First-principles data

[r2SCAN+U] Cu2WO4 in I41/a, No. 88: net moment = 0.00 μB/atom